First-principles data

| Formula | Symmetry | Case | Functional | Result |
|---|---|---|---|---|
| SbGaB2N4 | Amm2 | on the lattice of AlGaB2N4 | DFT-LDA | density of states within about 0.2 eV of the Fermi level 0.181 states/eV per atom |
| MoReS4 | Cm, #8 | - | optB88-vdW | density of states within about 0.2 eV of the Fermi level 0.447 states/eV per atom |
| HfN | P63mc | - | DFT-LDA | density of states within about 0.2 eV of the Fermi level 0.633 states/eV per atom; mean Fermi velocity 4.289 10⁵ m/s; energy relative to the rocksalt structure 569.9 meV/atom |
| NiO2 | Cmcm | - | DFT (PBE) | density of states within about 0.2 eV of the Fermi level 0.591 states/eV per atom |